Computed values

Calculations on MnP-type palladium monosilicide in No. 62 (element: Pd) with DFT-r2SCAN yield a surface energy of the lowest termination of the easiest face of 1.18 J/m², a work function of the lowest termination of the easiest face of 4.80 eV and a share of Pd in the easiest face as seen from above of 50 %.

Calculations on barium monosilicide (BaSi) in No. 63 with r²SCAN+rVV10 yield a surface energy of the lowest termination of the easiest face of 0.40 J/m² and a work function of the lowest termination of the easiest face of 1.75 eV.

With r²SCAN+rVV10, we obtain for SnLa$_2$BaOSe in No. 129 a surface energy of the lowest termination of the easiest face of 0.42 J/m² and a work function of the lowest termination of the easiest face of 2.56 eV.

With DFT-r2SCAN, we obtain for GaCuLa$_4$As$_2$F$_2$ in No. 194 a surface energy of the lowest termination of the easiest face of 0.56 J/m² and a work function of the lowest termination of the easiest face of 1.68 eV.

With DFT-r2SCAN, we obtain for La8Ac3Cr4ThN20 in P4 a surface energy of the lowest termination of the easiest face of 1.12 J/m².

With DFT-r2SCAN, we obtain for CaSc2SiS2 in Cmcm a surface energy of the lowest termination of the easiest face of 0.47 J/m² and a work function of the lowest termination of the easiest face of 2.03 eV.

Calculations on Ti$_6$Ba$_4$O$_{13}$N in No. 42 with DFT-r2SCAN yield a surface energy of the lowest termination of the easiest face of 0.43 J/m² and a work function of the lowest termination of the easiest face of 0.79 eV.

With DFT-r2SCAN, we obtain for Au$_5$MgBa$_3$ in No. 189 a surface energy of the lowest termination of the easiest face of 0.50 J/m².

With DFT-r2SCAN, we obtain for Y$_4$As$_3$Te in No. 221 a surface energy of the lowest termination of the easiest face of 0.46 J/m² and a work function of the lowest termination of the easiest face of 3.14 eV.

With DFT-r2SCAN, we obtain for Zr$_3$CoCsSiS$_3$ in No. 166 a surface energy of the lowest termination of the easiest face of 0.32 J/m² and a work function of the lowest termination of the easiest face of 1.94 eV.

With DFT-r2SCAN, we obtain for Ba2Nb2O5N in Cmcm a surface energy of the lowest termination of the easiest face of 0.71 J/m² and a work function of the lowest termination of the easiest face of 1.63 eV.

With DFT-r2SCAN, we obtain for Hf4Ru5Si in P4/mmm (element: Si) a surface energy of the lowest termination of the easiest face of 2.13 J/m², a work function of the lowest termination of the easiest face of 5.01 eV and a share of Si in the easiest face as seen from above of 39 %.

Calculations on HfSc$_3$N$_3$ in No. 221 with DFT-r2SCAN yield a surface energy of the lowest termination of the easiest face of 1.36 J/m² and a work function of the lowest termination of the easiest face of 3.33 eV.

With DFT-PBEsol, we obtain for Al$_4$ZnBaSi$_2$ in No. 123 a surface energy of the lowest termination of the easiest face of 0.56 J/m² and a work function of the lowest termination of the easiest face of 1.78 eV.

With DFT-r2SCAN, we obtain for Nb$_4$AcC$_4$ in No. 87 a surface energy of the lowest termination of the easiest face of 1.53 J/m² and a work function of the lowest termination of the easiest face of 2.37 eV.

Calculations on YLa$_2$Sr$_2$BaTe$_6$ in No. 115 with r²SCAN+rVV10 yield a surface energy of the lowest termination of the easiest face of 0.44 J/m² and a work function of the lowest termination of the easiest face of 2.02 eV.